We ran GGA-PBEsol on In substituting for Sn (In<sub>Sn</sub>) (site 1 of 2) in cadmium tin mercury telluride (Cd<sub>3</sub>Sn<sub>4</sub>HgTe<sub>8</sub>) [C2/m, monoclinic] (1 out of 8) and found that its density of states within about 0.4 eV of the Fermi level is 0.306 states/eV per atom.
We ran r²SCAN on intermetallic VRh<sub>5</sub>(010) surface [Cmmm, orthorhombic] (11.2 Å thick) and found that its work function is 4.66 eV.
When intermetallic Ta<sub>2</sub>NiAl<sub>3</sub> [R-3m, rhombohedral] is calculated with optB88-vdW, the density of states within about 0.4 eV of the Fermi level is 0.566 states/eV per atom.
We ran rev-vdW-DF2 on intermetallic CuZn<sub>2</sub>Al(100) surface [I4/mmm, tetragonal] (3.8 Å thick) and found that its work function is 4.36 eV.